Relaxed structures from a DFT study of interstitial Li at the As core of the 30° Shockley partial in BAs (F-43m)

They can include metastable forms and reference structures, such as a clean host or a free molecule. Learned potentials proposed many of the starting structures, and made any amorphous part.

The defect in the dipole's cell (As288B288Li, charge -1), relaxed in r2SCAN:
577
Lattice="18.0959 -16.6167 0.8433 17.1672 16.6167 -0.6945 0 0 13.5337" pbc="T T T"
As 10.554 7.948 -0.266
B 12.529 8.635 -0.168
B 24.26 8.647 -0.213
B 14.58 3.105 -0.053
As 14.529 5.177 -0.112
As 20.4 5.181 -0.092
B 16.485 5.867 -0.09
B 22.338 5.88 -0.138
As 16.467 7.939 -0.104
As 22.321 7.943 -0.148
B 18.422 8.627 -0.1
As 12.545 10.719 -0.147
As 18.429 10.699 -0.078
B 14.522 11.398 -0.085
B 20.382 11.388 -0.099
As 18.512 2.414 -0.018
B 20.446 3.112 -0.045
As 14.569 13.473 -0.017
As 20.413 13.461 -0.047
B 16.542 14.167 0.007
As 16.673 -0.352 0.093
B 12.781 0.329 0.083
B 18.599 0.342 0.07
B 22.655 -2.407 0.224
As 10.87 -0.383 0.151
B 10.936 -2.463 0.251
As 24.71 -5.854 0.38
B 9.051 -5.275 0.389
As 9.038 -3.237 0.379
As 26.687 -3.018 0.422
As 7.093 -5.923 0.495
B 26.682 -5.131 0.472
B 5.194 -2.47 0.6
As 5.269 -0.372 0.707
B 28.707 -2.374 0.774
B 3.359 0.343 0.798
As 34.757 -0.355 0.973
B 32.846 0.353 1.02
As 3.543 2.426 0.994
B 5.549 3.101 1.051
As 5.595 5.184 1.148
As 28.851 -0.295 1.155
B 29.113 3.185 1.297
As 29.139 5.234 1.325
B 7.582 5.85 1.317
B 25.252 5.918 1.443
As 25.24 7.967 1.449
B 9.567 8.659 1.391
As 9.646 2.355 1.496
As 27.18 2.524 1.487
As 11.565 5.167 1.497
As 23.322 5.198 1.541
As 13.518 7.944 1.541
As 8.023 -0.573 1.611
As 21.436 2.423 1.647
B 11.607 3.088 1.569
B 23.36 3.131 1.583
As 17.472 5.176 1.611
B 13.53 5.866 1.56
B 19.419 5.868 1.6
As 19.399 7.935 1.587
B 15.484 8.631 1.583
B 21.345 8.626 1.556
As 15.496 10.706 1.608
As 21.346 10.689 1.575
B 17.46 11.395 1.624
B 21.533 0.351 1.73
As 15.579 2.412 1.663
B 17.522 3.106 1.661
As 17.502 13.469 1.684
B 19.462 14.164 1.673
B 17.745 -13.473 1.844
As 13.752 -0.359 1.801
As 19.602 -0.348 1.764
As 25.397 -0.294 1.753
B 9.853 0.294 1.814
B 15.681 0.341 1.77
As 15.787 -14.173 1.854
As 17.795 -11.401 1.906
B 19.758 -10.71 1.923
As 19.778 -8.636 1.949
B 15.865 -7.943 1.946
As 15.85 -5.876 1.936
B 17.797 -5.184 1.924
As 11.908 -3.136 1.948
As 17.753 -3.113 1.876
B 13.836 -2.431 1.886
B 19.697 -2.42 1.872
B 13.914 -10.697 1.959
As 13.919 -8.634 1.978
B 21.742 -7.948 1.992
As 21.737 -5.87 1.974
B 11.945 -5.204 1.988
B 23.7 -5.172 2.036
As 23.667 -3.092 1.966
B 25.619 -2.357 2.022
As 25.695 -8.664 2.139
B 10.024 -7.971 2.073
As 10.012 -5.919 2.077
B 8.069 -2.546 2.087
As 27.677 -5.856 2.208
B 6.12 -5.245 2.214
As 6.137 -3.192 2.25
B 27.165 0.571 2.174
B 29.664 -5.194 2.377
B 6.31 0.301 2.416
As 29.704 -3.113 2.451
B 31.708 -2.441 2.526
As 2.391 -0.358 2.487
B 0.467 0.348 2.54
As 31.898 -0.355 2.696
B 30.023 0.348 2.777
As 6.519 2.402 2.759
As 30.079 2.452 2.928
B 28.167 5.93 3.036
B 8.577 3.037 3.091
B 26.207 3.29 3.139
As 8.576 5.14 3.061
As 26.207 5.295 3.132
As 10.554 7.95 3.119
B 10.556 5.851 3.154
B 22.344 5.878 3.245
As 22.324 7.941 3.235
B 12.529 8.637 3.218
B 24.268 8.635 3.171
As 12.544 10.723 3.24
As 12.627 2.399 3.306
As 24.326 2.461 3.278
B 14.578 3.104 3.331
B 20.451 3.11 3.337
As 14.528 5.176 3.272
As 20.404 5.179 3.29
B 16.484 5.867 3.293
As 16.467 7.939 3.279
B 18.422 8.628 3.283
As 18.431 10.7 3.305
B 14.521 11.4 3.303
B 20.384 11.39 3.285
As 20.419 13.462 3.337
B 18.613 0.343 3.448
B 24.361 0.37 3.391
As 18.516 2.414 3.364
As 14.565 13.476 3.372
B 16.541 14.168 3.395
As 18.701 -14.178 3.52
B 20.679 -13.48 3.543
As 10.829 -0.386 3.544
As 16.678 -0.35 3.471
As 22.478 -0.335 3.46
B 12.754 0.331 3.48
B 14.846 -13.464 3.574
As 14.879 -11.396 3.628
As 20.732 -11.407 3.613
B 16.829 -10.706 3.609
As 16.842 -8.635 3.632
B 18.796 -7.945 3.637
As 18.784 -5.874 3.624
B 14.867 -5.187 3.627
B 20.739 -5.184 3.646
As 14.823 -3.118 3.582
As 20.695 -3.112 3.589
B 10.921 -2.457 3.643
B 16.76 -2.422 3.554
B 22.642 -2.406 3.611
B 22.71 -10.727 3.675
As 11.001 -8.64 3.745
As 22.732 -8.642 3.698
B 12.943 -7.945 3.68
As 12.926 -5.883 3.671
B 24.707 -7.954 3.796
As 24.712 -5.856 3.762
B 9.036 -5.233 3.79
As 9.007 -3.173 3.785
As 26.701 -3.032 3.799
Li 8.15 0.593 3.76
As 7.094 -5.924 3.882
B 26.688 -5.138 3.852
B 5.203 -2.47 3.987
B 27.227 0.566 3.997
B 28.734 -2.392 4.136
As 5.306 -0.383 4.11
B 3.389 0.343 4.183
As 34.752 -0.355 4.376
As 28.982 -0.319 4.416
B 32.828 0.35 4.428
As 3.549 2.428 4.381
B 5.547 3.113 4.46
As 5.593 5.191 4.537
B 29.132 3.194 4.643
As 27.212 2.515 4.716
As 29.145 5.238 4.693
B 7.58 5.853 4.706
B 9.565 8.661 4.777
As 9.657 2.375 4.922
As 11.565 5.169 4.884
As 23.32 5.199 4.933
B 13.531 5.865 4.944
B 25.25 5.921 4.856
As 13.518 7.943 4.924
As 25.239 7.969 4.854
B 21.344 8.625 4.94
As 25.524 -0.279 5.012
As 15.579 2.411 5.046
As 21.432 2.423 5.038
B 11.621 3.089 4.956
B 17.522 3.105 5.043
B 23.355 3.133 4.974
As 17.472 5.176 4.993
B 19.419 5.867 4.981
As 19.398 7.935 4.97
B 15.484 8.629 4.966
As 15.498 10.704 4.99
As 21.344 10.688 4.96
B 17.461 11.393 5.007
B 15.683 0.34 5.148
B 21.515 0.35 5.137
As 17.505 13.467 5.066
B 19.464 14.163 5.055
As 15.784 -14.174 5.243
B 17.745 -13.474 5.231
As 13.754 -0.36 5.181
As 19.593 -0.348 5.163
As 17.795 -11.402 5.29
B 13.917 -10.694 5.336
B 19.759 -10.711 5.307
As 19.779 -8.636 5.332
B 15.866 -7.942 5.328
As 15.85 -5.875 5.317
B 17.796 -5.184 5.306
As 11.906 -3.136 5.331
As 17.752 -3.114 5.258
As 23.68 -3.081 5.344
B 13.836 -2.432 5.268
B 19.695 -2.42 5.257
B 9.826 0.292 5.251
As 13.921 -8.633 5.357
B 21.745 -7.947 5.374
As 21.741 -5.867 5.356
B 11.944 -5.204 5.372
B 23.707 -5.166 5.417
B 25.645 -2.344 5.385
As 25.694 -8.663 5.524
B 10.023 -7.97 5.457
As 10.011 -5.918 5.459
B 8.055 -2.537 5.53
As 27.674 -5.853 5.595
B 6.118 -5.245 5.6
As 6.13 -3.192 5.645
B 29.657 -5.188 5.766
As 29.692 -3.102 5.845
B 6.268 0.326 5.831
B 31.689 -2.433 5.917
As 2.405 -0.358 5.865
B 0.49 0.348 5.917
As 8.083 -0.554 5.997
As 31.802 -0.341 6.107
B 29.853 0.383 6.196
As 6.53 2.392 6.159
As 30.03 2.465 6.315
As 8.573 5.139 6.449
B 28.176 5.906 6.414
B 8.565 3.033 6.497
B 26.268 3.118 6.51
As 26.242 5.201 6.507
B 10.553 5.851 6.539
As 10.554 7.949 6.503
B 22.338 5.879 6.629
As 22.32 7.942 6.62
B 12.529 8.635 6.6
B 24.259 8.646 6.556
As 12.545 10.719 6.62
B 24.511 0.381 6.739
As 12.632 2.395 6.698
As 18.512 2.414 6.748
As 24.348 2.442 6.653
B 14.58 3.103 6.716
B 20.446 3.112 6.721
As 14.528 5.176 6.657
As 20.4 5.18 6.674
B 16.484 5.866 6.677
As 16.466 7.938 6.663
B 18.422 8.627 6.667
As 18.428 10.699 6.69
B 14.522 11.398 6.681
B 20.381 11.388 6.67
As 14.569 13.473 6.748
As 20.411 13.461 6.725
As 22.559 -0.337 6.82
B 18.6 0.342 6.832
B 16.542 14.167 6.772
As 18.708 -14.177 6.903
B 20.681 -13.478 6.927
B 16.76 -2.424 6.937
As 16.674 -0.352 6.853
B 12.78 0.324 6.87
B 14.824 -13.47 6.959
As 14.871 -11.399 7.011
As 20.733 -11.405 6.997
B 16.825 -10.708 6.991
As 16.841 -8.636 7.015
B 18.796 -7.946 7.019
As 18.786 -5.873 7.006
B 14.867 -5.191 7.008
B 20.742 -5.182 7.028
As 14.825 -3.122 6.963
As 20.702 -3.108 6.97
B 10.926 -2.465 7.032
B 22.655 -2.407 6.99
As 10.859 -0.386 6.954
B 22.709 -10.722 7.061
As 11.002 -8.658 7.123
As 22.732 -8.639 7.083
B 12.943 -7.954 7.062
As 12.928 -5.89 7.052
As 24.71 -5.853 7.147
B 24.706 -7.951 7.181
B 9.047 -5.271 7.186
B 26.682 -5.13 7.239
As 9.024 -3.232 7.184
As 26.687 -3.017 7.188
As 7.091 -5.925 7.268
B 5.192 -2.466 7.374
B 28.707 -2.374 7.541
As 5.264 -0.366 7.502
B 3.36 0.345 7.586
As 34.759 -0.354 7.733
B 32.848 0.353 7.782
As 3.545 2.431 7.769
B 5.547 3.114 7.845
As 28.851 -0.295 7.921
As 5.593 5.191 7.922
B 29.113 3.184 8.061
As 29.139 5.232 8.088
B 7.579 5.856 8.09
B 25.252 5.913 8.209
As 25.242 7.96 8.215
B 9.566 8.661 8.158
As 9.63 2.345 8.281
As 27.18 2.523 8.253
B 11.6 3.078 8.338
B 23.36 3.129 8.349
As 11.561 5.162 8.267
As 23.322 5.195 8.307
B 13.528 5.863 8.327
As 13.516 7.942 8.308
B 21.343 8.622 8.324
As 21.341 10.683 8.344
As 15.584 2.411 8.43
As 21.436 2.422 8.413
B 17.524 3.106 8.427
As 17.473 5.175 8.378
B 19.418 5.866 8.366
As 19.397 7.933 8.354
B 15.482 8.629 8.35
As 15.494 10.705 8.374
B 17.457 11.394 8.391
B 19.451 14.164 8.441
As 19.603 -0.349 8.529
As 25.397 -0.294 8.519
B 15.698 0.339 8.533
B 21.533 0.35 8.496
As 17.495 13.468 8.451
As 15.788 -14.173 8.619
B 17.745 -13.472 8.609
As 17.754 -3.114 8.64
B 19.698 -2.42 8.637
As 13.779 -0.362 8.564
B 9.832 0.294 8.641
As 17.795 -11.401 8.672
B 13.914 -10.698 8.723
B 19.757 -10.71 8.689
As 13.92 -8.636 8.742
As 19.777 -8.636 8.715
B 15.866 -7.944 8.711
As 15.852 -5.877 8.7
As 21.737 -5.87 8.741
B 17.798 -5.184 8.689
As 11.92 -3.146 8.712
As 23.667 -3.092 8.733
B 13.846 -2.436 8.651
B 10.032 -7.994 8.835
B 21.742 -7.948 8.759
As 10.026 -5.953 8.839
B 11.952 -5.215 8.754
B 23.7 -5.172 8.803
B 25.619 -2.357 8.788
As 25.694 -8.661 8.908
B 8.057 -2.581 8.919
B 27.165 0.571 8.94
As 27.677 -5.855 8.975
B 6.115 -5.254 8.986
As 6.119 -3.202 9.03
B 29.663 -5.193 9.143
As 29.704 -3.113 9.217
As 8.054 -0.569 9.249
B 6.238 0.327 9.212
B 31.707 -2.441 9.292
As 2.366 -0.357 9.255
B 0.451 0.35 9.306
As 31.898 -0.355 9.46
B 30.023 0.349 9.542
As 6.531 2.389 9.54
As 30.078 2.452 9.693
As 8.574 5.136 9.828
B 28.17 5.921 9.802
B 8.569 3.029 9.868
B 26.207 3.288 9.905
As 26.207 5.292 9.899
B 10.553 5.852 9.921
As 10.553 7.95 9.886
B 24.267 8.622 9.938
As 24.326 2.459 10.045
As 14.529 5.176 10.039
B 22.343 5.874 10.012
As 16.466 7.938 10.046
As 22.322 7.935 10.002
B 12.527 8.637 9.985
B 18.42 8.627 10.05
As 12.542 10.723 10.007
As 12.635 2.398 10.073
As 18.518 2.414 10.131
B 14.582 3.105 10.097
B 20.452 3.108 10.104
As 20.404 5.177 10.057
B 16.484 5.866 10.06
As 18.426 10.698 10.072
B 14.519 11.4 10.07
B 20.378 11.386 10.052
As 14.562 13.475 10.14
As 20.404 13.458 10.105
As 16.687 -0.352 10.238
As 22.477 -0.336 10.227
B 12.807 0.329 10.239
B 18.618 0.342 10.215
B 24.361 0.369 10.158
B 16.536 14.167 10.162
As 18.696 -14.176 10.288
B 14.845 -13.464 10.339
B 20.673 -13.476 10.311
As 14.831 -3.122 10.347
B 16.766 -2.424 10.321
As 10.909 -0.385 10.314
As 14.879 -11.396 10.395
As 20.729 -11.404 10.381
B 16.829 -10.706 10.375
B 22.707 -10.724 10.446
As 16.841 -8.635 10.399
B 12.947 -7.951 10.446
B 18.795 -7.945 10.403
As 12.933 -5.89 10.438
As 18.784 -5.874 10.391
B 14.872 -5.19 10.393
B 20.738 -5.184 10.413
As 20.695 -3.112 10.356
B 10.941 -2.473 10.408
B 22.641 -2.406 10.378
As 11.007 -8.654 10.511
As 22.731 -8.64 10.467
As 24.712 -5.855 10.53
As 9.05 -3.284 10.545
B 24.705 -7.951 10.565
As 7.096 -5.942 10.647
B 9.059 -5.309 10.551
B 26.688 -5.137 10.619
As 26.701 -3.031 10.566
B 5.178 -2.467 10.753
B 27.227 0.566 10.764
B 28.734 -2.392 10.903
As 5.221 -0.364 10.871
B 3.332 0.351 10.962
As 34.74 -0.355 11.144
As 28.983 -0.318 11.182
B 32.821 0.351 11.195
As 3.541 2.433 11.151
B 5.55 3.107 11.225
As 5.593 5.187 11.305
B 29.133 3.193 11.412
As 27.212 2.515 11.484
As 29.145 5.237 11.463
B 7.58 5.853 11.471
B 9.565 8.661 11.543
As 11.566 5.167 11.647
B 25.251 5.916 11.623
As 25.241 7.962 11.622
As 9.649 2.356 11.651
B 11.61 3.088 11.717
B 23.355 3.131 11.741
As 23.32 5.197 11.7
B 13.531 5.865 11.71
B 19.419 5.867 11.748
As 13.518 7.942 11.691
As 19.398 7.934 11.736
B 15.484 8.629 11.733
B 21.344 8.623 11.705
As 21.343 10.686 11.724
As 25.524 -0.279 11.78
As 15.583 2.412 11.812
As 21.432 2.422 11.806
B 17.524 3.106 11.81
As 17.473 5.176 11.76
As 15.496 10.703 11.757
B 17.458 11.392 11.774
As 17.498 13.465 11.834
B 19.454 14.162 11.823
As 8.075 -0.574 11.928
As 13.778 -0.362 11.947
As 19.593 -0.348 11.933
B 15.698 0.34 11.917
B 21.515 0.35 11.906
As 15.781 -14.173 12.011
B 17.741 -13.473 11.999
As 17.752 -3.114 12.027
B 13.848 -2.435 12.034
B 19.695 -2.42 12.025
B 9.898 0.305 11.972
As 17.793 -11.401 12.057
B 13.917 -10.695 12.104
B 19.756 -10.709 12.074
As 13.922 -8.634 12.127
As 19.777 -8.634 12.1
B 15.867 -7.943 12.096
B 21.743 -7.946 12.143
As 15.851 -5.876 12.086
As 21.74 -5.866 12.124
B 11.953 -5.215 12.138
B 17.797 -5.184 12.075
As 11.923 -3.146 12.096
As 23.68 -3.081 12.111
B 10.031 -7.993 12.225
As 10.027 -5.953 12.226
B 23.706 -5.166 12.184
B 8.076 -2.586 12.234
B 25.645 -2.344 12.152
As 25.694 -8.663 12.291
As 27.674 -5.853 12.362
B 6.119 -5.249 12.361
As 6.129 -3.195 12.398
B 29.657 -5.188 12.533
B 6.303 0.306 12.547
As 29.692 -3.102 12.613
As 2.375 -0.36 12.637
B 31.688 -2.434 12.685
B 0.47 0.35 12.688
As 31.801 -0.342 12.876
As 6.552 2.373 12.908
B 29.853 0.383 12.965
As 30.029 2.465 13.085
B 8.578 3.025 13.242
As 8.578 5.133 13.207
B 28.176 5.906 13.187
B 26.268 3.118 13.278
As 26.242 5.201 13.276
B 10.555 5.851 13.302
As 24.348 2.442 13.421
B 24.511 0.382 13.507
As 12.631 2.4 13.455
As 22.559 -0.336 13.588
As 18.703 -14.176 13.67
B 14.823 -13.47 13.728
B 20.676 -13.475 13.693
As 14.825 -3.121 13.734
As 20.701 -3.107 13.738
B 16.76 -2.424 13.706
As 14.87 -11.399 13.78
As 20.731 -11.403 13.764
B 16.824 -10.708 13.76
B 22.708 -10.724 13.826
As 16.84 -8.636 13.783
As 22.732 -8.64 13.85
B 12.943 -7.954 13.832
B 18.796 -7.945 13.787
As 12.928 -5.89 13.824
As 18.786 -5.872 13.775
B 14.867 -5.19 13.778
B 20.742 -5.181 13.796
As 11.002 -8.658 13.899
B 24.706 -7.952 13.947
